harmonic transition-state theory on rev-vdW-DF2 gives the reaction SiH3N(CH3)2* → N(CH3)2* + SiH3* on Si-terminated MnP-type RhSi(011) (axes b < a < c) precovered with 7.6 Cl per nm² (1.58 nm² surface supercell) (remark: this method missed its lab check on clean surfaces' barriers; any barrier to entering the layer is left out; may be too fast, as any rise to the separated fragments isn't counted) a log10 of the reactive sticking probability at 300 °C, assuming no blocking by the layer of -2.2. DFT (PBEsol) gives the band of the O-H stretch of hydrogen-bonded OH bonded to Si (the higher in wavenumber of 2 such; one mode per cell) at the reacting site before the step Ta-O-H* + HfCl4 → Ta-O-HfCl3* + HCl (earlier: TaCl5 binds at O-H and loses Cl as HCl, then H2O replaces the grafted group's Cl with OH, releasing HCl (four times)) on α-cristobalite SiO2(101) with 4.9 single silanols per nm² (1.6 nm² cell) (remark: not checked against measurements) a per-cell infrared absorption intensity for light polarized normal to the surface of 14 km/mol. HSE06-D3(BJ)//r2SCAN+rVV10 predicts that the reaction CH3(g) + H* → CH4(g) (abstraction by a radical) at a surface Ge atom on H-covered Ge(001)-2×1 (2.56 nm² cell) (remark: r2SCAN+rVV10 missed its lab check on barriers) has an activation energy from the adsorbed state of 0.06 eV, an ETS − E(separated reactants) of -0.12 eV, a reverse activation energy from the adsorbed products of 1.66 eV and an overall energy barrier including desorption (largest rise from any state to a later one) of 0.17 eV. LAK on r2SCAN geometries predicts that an O atom (bonded to 1 In, 2 Ga and 1 Zn; 3.83 Å from the defect) at an O vacancy holding two H (charge +2; as one H on metal and a hydroxyl; the missing O was bonded to 1 In, 1 Ga and 1 Zn; nearest metals Ga at 2.1 Å, Zn at 2.2 Å, In at 2.7 Å, Ga at 2.8 Å and Zn at 3.1 Å) in amorphous mixed oxide of indium, gallium and zinc in the atomic proportions 1:4:1 (remark: such values missed their lab check; a learned potential made the glass) has a ¹⁷O C_Q of 2.49 MHz. r2SCAN+rVV10 predicts that the reaction P=O + HCl → P(Cl)-OH of one molecule with one P=O bond in phosphosilicate glass (P/Si molar ratio 0.125, simulated as Si32P4O74) (site picked for a low transition state and a low product: 1.45 Å double bond, attacked P coordinated by 4 O, double-bond O coordinated by 1 P) (remark: not checked against measurements; the glass is a bond-switching model) has an energy of the pre-reaction complex relative to the gas-phase molecule and the bare glass of 0.82 eV. HISS predicts that C substituting for O next to a vacancy on the O sublattice in corundum (Al2O3) (net magnetization 1 μB (q = -1), 0 μB (q = -2), metastable geometry for q = -1) (remark: such values missed their lab check) has a vertical emission energy for radiative electron capture at charge state -1 of 2.38 eV, a vertical absorption energy for exciting an electron from the defect at charge -2 to the conduction band of 5.29 eV, a vertical luminescence energy for valence-band hole capture, initial defect charge -2 of 4.16 eV and a Franck-Condon photoionization energy for hole release from charge -1 of 7.06 eV. HISS predicts that an O vacancy with one extra N atom near the interface between (001)-oriented bixbyite In2O3 and an amorphous Al2O3 overlayer (1.2 Å into the a-Al2O3 from interface 1) (remark: one site in one model; the passivant doesn't stay bonded at the defect; includes a wider rearrangement of the stack; the same calculation in HSE06 missed its lab check) has a thermodynamic charge transition level ε(+5/+4) above the valence-band maximum of bixbyite In2O3 of 1.66 eV. rev-vdW-DF2 predicts that solid Cr(C7H5F3)(CO)3 (C7H5F3 has SMILES FC(F)(F)c1ccccc1) (molecular solid, space group: P21/c, formula units per primitive cell: 4) (remark: this method missed its lab check on differences between like compounds; a free molecule wasn't fully relaxed) has a ZPE(gas) − ZPE(crystal) of -4.0 kJ mol⁻¹. HSE06 ΔSCF on r2SCAN+rVV10 geometries gives an Al atom (bonded to 3 C, and to N of the surface) of intact adsorbed AlEt3 on clean GaN(10-10) surface (surface coverage 1.01 nm⁻²) (remark: its lab check passed, but had no case like this; its calibration, in a metal, may not carry over; at best metastable, as a reacted form is lower) an Al 2p3/2 core-level binding energy (CLBE, from the surface's pre-adsorption vacuum level, aligned to one measured peak) of 77.92 eV. r2SCAN meta-GGA gives an O atom (bonded to 2 Ga and 2 Zn; 3.36 Å from the defect) at interstitial H (charge -1; as a hydroxyl; nearest metals Ga at 2.3 Å, Zn at 2.4 Å, Ga at 2.6 Å, Ga at 3.1 Å and Zn at 3.2 Å) in amorphous Ga-Zn-O with Ga:Zn = 5:1 (remark: not checked against measurements; a learned potential made the glass; metals trap two of the electrons; without the cell's charged background, about 0.2 eV higher per unit of positive charge; with the core hole its sign may differ) an initial-state O 1s core-level binding energy shift relative to the O average in the defect-free film of -0.08 eV and an O 1s BE shift (initial state only, same atom, defective minus pristine) of 0.02 eV. r2SCAN ΔSCF gives an N atom (bonded to 1 N at 1.40 Å and 3 Ti at 2.00 to 2.08 Å; bonded to the added N; in the electrode's outer plane) at interstitial N (in the electrode's outer plane) in a stack of O-enriched TiN(001)/monoclinic HfO2(010)/TiN(001) heterostructure (O excess of 7.5 nm⁻²) (remark: atoms' shifts narrowly missed their lab check; one small model of the interface; includes a wider rearrangement of the stack) a N 1s BE (vs. EF, calibrated to one measured line) of 397.41 eV and a shift in the nitrogen 1s binding energy from its average in the interior of the electrode in the structure without the defect of 0.34 eV. PBEsol on HSE06 geometries predicts that Si substituting for Hf next to Zr substituting for Hf in ferroelectric orthorhombic HfO2 (charge +1, spin 1/2, about C1 symmetry, nucleus: Zr with 7 O at 2.00 to 2.71 Å, part of the defect, 2.71 Å from the atom with the most spin) (remark: the isotropic part is numerically unsure by about 3 MHz; the electron may be partly the host's own; the isotropic part lacks core polarization) has an isotropic ⁹¹Zr HFCC of 2.41 MHz. RPBE on r2SCAN geometries predicts that one impact of a neutral 75 eV Ar atom on clean Si(100)-p(2×2) asymmetric-dimer surface after addition of 13.5 F/nm² (perpendicular incidence, impact site 0.1 Å from the centre of the largest hollow among the top atoms, path missing F (0.5 Å below the top) by 1.44 Å and Si (3.5 Å below the top) by 0.89 Å, slab temperature 0 K) (remark: not checked against measurements; the slab is thin for this impact; one trajectory, not a mean) has a ΔE_lasting = E(relaxed slab with Ar) + E(whatever left it, at rest) − E(untouched slab) − E(free Ar) of 9.68 eV. ωB97M-V/SMD//B3LYP-D4 gives the first transition state in the aqueous cleavage of the Si-N bond of SiF3-NHSi(NH2)3 (a cluster model of silicon nitride) by H3PO4 (3 further explicit waters, etchant at 1 mol/L, associative path; at this point: Si-O forms) a Si–N(leaving group) Wiberg bond index of 0.78, an IAO net charge q(Si) of the central atom of 2.02 e, a q_IAO(leaving N) of -1.20 e and a WBI of the forming Si–O bond of 0.23. r2SCAN + harmonic transition-state theory gives Ar_i diffusion in IrAl [Pm-3m] (Ar partial pressure 1 bar, ideal dilute solution model, compounds not considered) (remark: not checked against measurements; the real crystal is probably full of vacancies, unlike this ideal one; the small cell strains the interstitial, raising its energy; the small cell strains the saddle, raising its energy) a log10 permeability in atoms/(m·s) at 100 °C of -194.7, a log10 permeability in atoms/(m·s) at 400 °C of -101.0 and a log10 permeability in atoms/(m·s) at 800 °C of -57.6. HSE06 on r2SCAN geometries predicts that an O atom (bonded to 3 In and 1 Ga at 2.05 to 2.28 Å) in amorphous mixed oxide of indium, gallium and zinc in the atomic proportions 3:1:1 (quenched, defect-free, sample ID 7) (remark: such values missed their lab check; a learned potential made the glass) has a ¹⁷O C_Q of -2.08 MHz. r2SCAN+rVV10 predicts that a silicon dangling bond back-bonded to three silicon atoms near the interface of HfSiO4 with Si(001) (0.5 Å into the Si from interface 2, the lower (001) face of Si against HfSiO4, total charge 0, reaction: Si• + HF → Si-F + H) (remark: one path at one site in one model; the released atom ends up bonded, not free; not checked against measurements) has an EIS relative to neutral DB + HF(g) of -0.58 eV, a saddle-point energy relative to the neutral dangling bond and HF at infinite separation of 0.86 eV and a FS energy referenced to the separated reactants, neutral dangling bond and gas-phase HF of -0.83 eV. r2SCAN-D4/SMD//B3LYP-D4 predicts that the aq. reaction producing SiH3(NH2) + Si(OH)2(OOH)(NHSiH3) from H2O2 + Si(OH)2(NHSiH3)2 (1 M undissociated species in pure water, implicit solvent only) (remark: checked against only a few measurements) has a Gibbs free energy change for the reaction at 25 °C of -18.9 kJ mol⁻¹. RPBE gives an unsaturated Si bond (backing atoms Ge, Ge, Si) in the vicinity of the boundary between HfO2/SiO2 and Si0.75Ge0.25(001) constrained to the Si in-plane lattice parameter (0.6 Å into the Si0.75Ge0.25 from interface 4, the lower (001) face of Si0.75Ge0.25 against SiO2, total charge 0, reaction: Si-H + H2O → Si-OH + H2) (remark: one path at one site in one model; not checked against measurements) an activation energy of the forward reaction of 1.51 eV, a reverse barrier of 1.54 eV and an energy of reaction (final minus initial state) of -0.03 eV. transition-state theory on r2SCAN+rVV10 gives one N2 molecule in amorphous-phase ZrSiO4 (at one cell's bottleneck, in a ring of 3 Zr, 4 Si and 7 O atoms, centred 1.59 Å from the nearest atom of the undisturbed glass, closest contact N to O 2.41 Å) (remark: not checked against measurements; a learned potential made the glass; uncertain by an order of magnitude or more; a real film may be far more permeable) a common logarithm of that cell's permeation coefficient in mol/(m s Pa) for a dilute gas at 25 °C of -59.8, a common logarithm of that cell's permeation coefficient in mol/(m s Pa) for a dilute gas at 200 °C of -43.4, a common logarithm of that cell's permeation coefficient in mol/(m s Pa) for a dilute gas at 400 °C of -35.0 and a common logarithm of that cell's permeation coefficient in mol/(m s Pa) for a dilute gas at 900 °C of -26.5. HISS gives Si dangling bond with mixed Ge/O/Si backbonding near the interface of a HfO2/SiO2 stack on Si0.5Ge0.5(001) pseudomorphic to Si (0.4 Å into the Si0.5Ge0.5 from interface 4, the lower (001) face of Si0.5Ge0.5 against SiO2, total charge 0, reaction: among the atoms of Si• + HF, a step that breaks Hf-F and forms Si-F) (remark: one path at one site in one model; the reactants have a lower arrangement; not checked against measurements) an EIS relative to neutral DB + HF(g) of -1.96 eV. HSE06 hybrid DFT gives oxygen vacancy near the Al2O3/Si(001) interface (0.5 Å into the amorphous Al2O3 from interface 2, the lower (001) face of Si against Al2O3, at a site bonded to 1 Al + 1 Si, Fermi level at the VBM of Si, against O2 molecules) (remark: one site in one model; not checked against measurements) an E_form(q = 0) of 4.81 eV. transition-state theory with Eckart tunneling on PW6B95-D3(BJ)//ωB97X-D3(BJ) predicts that the abstraction Rh(EtCp)(CO)2(g) + CH3(g) → Rh(cyclo[C(CH2CH2)CHCHCHCH])(CO)2(g) + CH4(g) (remark: not checked against measurements) has a log₁₀ of the rate coefficient in cm³ molecule⁻¹ s⁻¹ at 100 °C in the high-pressure limit of -19.0, a log₁₀ of the rate coefficient in cm³ molecule⁻¹ s⁻¹ at 200 °C in the high-pressure limit of -18.0, a log₁₀ of the rate coefficient in cm³ molecule⁻¹ s⁻¹ at 300 °C in the high-pressure limit of -17.3 and a log₁₀ of the rate coefficient in cm³ molecule⁻¹ s⁻¹ at 400 °C in the high-pressure limit of -16.7. r2SCAN meta-GGA gives 4H-SiC (P63mc) doped with zinc to 1.3×10²¹ cm⁻³ (2.78% of the carbon sites) (charge-neutral periodic doping, hexagonal site bonded to 4 silicon atoms, cell fixed to the undoped r2SCAN lattice, dopant site symmetry 3m, no spin-orbit interaction) (remark: not checked against measurements; another form is close in energy, and other methods may prefer it) a calculated mean energy of the third-lowest impurity band in the gap (above the valence band edge) of 1.89 eV, a calculated bottom of the third-lowest impurity band in the gap (above the valence band edge) of 1.53 eV, a calculated top of the third-lowest impurity band in the gap (above the valence band edge) of 2.19 eV, a filling of the third-lowest impurity band in the gap of 24 %, a share on Zn of the third-lowest impurity band in the gap of 28 % and a share on Zn's neighbors of the third-lowest impurity band in the gap of 29 %. r2SCAN meta-GGA gives a Zn atom (with a share of the trapped electrons; neighbours O at 1.97, 2.01 and 2.49 Å; nearest metal Ga at 2.58 Å; 1.67 Å from the defect) at an O vacancy with one H 2.2 Å away (charge -1; as H on metal; the missing O was bonded to 2 Ga and 1 Zn; the metals nearest to the vacant site are Ga at 1.6 Å, Zn at 1.7 Å, Ga at 2.7 Å, Zn at 3.1 Å and Zn at 3.2 Å) in amorphous mixed oxide of indium, gallium and zinc in the atomic proportions 1:1:2 (remark: not checked against measurements; a learned potential made the glass; metals trap two of the electrons, and in HSE06 such forms are almost never as stable as charge +1; includes a lasting rearrangement of the glass; without the cell's charged background, about 0.2 eV higher per unit of positive charge; with the core hole its sign may differ) an initial-state Zn 1s core-level binding energy shift relative to the Zn average in the defect-free film of 0.67 eV and a Zn 1s BE shift (initial state only, same atom, defective minus pristine) of 1.11 eV. a mean-field microkinetic model on r2SCAN+rVV10//rev-vdW-DF2 (worse than guessing on published processes) predicts that a thermal ALD CoSi film on a CoSi(100) substrate with mixed Co/Si termination, dosed with Co(C5H5)2, then Si2Cl6, then H2 (doses: 10 Pa for 2 s then 100 Pa for 10 s then 100 Pa for 10 s, with 5 s purges) (remark: this model missed its lab check; growth from the precursor alone may be false; the model has no sink for the precursor's carbon, so any that stays limits growth; some by-products' volatility is assumed; the slab's lower magnetic state isn't used; self-limited growth) has a net growth per cycle (GPC) of Co at 400 °C of 0.38 atoms/nm² and a net growth per cycle (GPC) of Si at 400 °C of 0.39 atoms/nm². r2SCAN meta-GGA gives a Zn atom (bonded to 5 O; 3.60 Å from the defect) at an O vacancy holding one H (charge +1; as H on metal; the missing O was bonded to 4 Zn; nearest metals Zn at 1.9 Å, Zn at 2.0 Å, Zn at 2.0 Å, Zn at 2.4 Å and Zn at 3.1 Å) in amorphous Ga-Zn-O with Ga:Zn = 1:5 (remark: such values missed their lab check; a learned potential made the glass) a ⁶⁷Zn NMR quadrupolar coupling parameter C_Q of 18.2 MHz and a ηQ of 0.19. rev-vdW-DF2 gives the reaction Rh(EtCp)(cod)* + H* → Rh(cod)* + EtCpH* on Rh(211) (EtCpH: 1-ethylcyclopentadiene, cod: 1,5-cyclooctadiene) (remark: the saddle is only one stage's, and another may be higher; a lower path, on which other bonds change too, may exist; the barrier may be far too high, as the path may not begin at the reactant's lowest pose; DFT didn't follow the whole path) a stretched Rh-C bond length in the TS geometry (bond breaking) of 2.17 Å, a length of the forming C-H bond in the transition state of 1.45 Å, an imaginary frequency of the transition state (magnitude, rigid slab) of 872 cm^-1, a net charge on the adsorbate at the saddle point (Bader partitioning) of -0.18 e and a zero-point energy correction to the forward activation energy of -0.02 eV. RPBE predicts that Ni3Al [Pm-3m] (L12, pulled along [100], free to relax laterally and in shear) has a true axial stress σt under 1% tensile strain of 1.33 GPa, a true axial stress σt under 2.5% tensile strain of 3.33 GPa, a true axial stress σt under 5% tensile strain of 7.00 GPa, a true axial stress σt under 7.5% tensile strain of 10.6 GPa and a true axial stress σt under 10% tensile strain of 14.2 GPa. HISS + one-dimensional multiphonon theory with HSE06 coupling gives Ir substituting for Si in zinc-blende SiGe (ordered compound, not a random alloy, M_tot(q = +1) = 0 μB, M_tot(q = 0) = 1 μB) (remark: from an extrapolated curve; other routes probably dominate; such values missed their lab check badly, and real capture can be far faster) a direct multiphonon electron capture cross-section at 300 K, charge state +1 of 3.4e-23 cm² and a direct multiphonon hole capture cross-section at 300 K, charge state 0 of 1.1e-21 cm². binary-encounter-Bethe (BEB) theory on G0W0 levels//ωB97X-D3(BJ) predicts that gaseous FeCl(CO)3 (name: tricarbonylchloroiron) (remark: not checked against measurements; a ground state's spin is unsure) has an ionization rate constant Kiz for Maxwellian electrons at Te = 2 eV of 4.3e-16 m³/s, an ionization rate constant Kiz for Maxwellian electrons at Te = 3 eV of 3.1e-15 m³/s, an ionization rate constant Kiz for Maxwellian electrons at Te = 5 eV of 1.9e-14 m³/s and an ionization rate constant Kiz for Maxwellian electrons at Te = 10 eV of 9.8e-14 m³/s. CCSD(T)//ωB97X-D3(BJ) gives the gas-phase dissociative ionization e⁻ + MgH(NEt2) → Mg(NEt2)⁺ (rearranged) + H + 2 e⁻ (remark: not checked against measurements) a thermodynamic energy threshold E_thr at 0 K of 9.57 eV.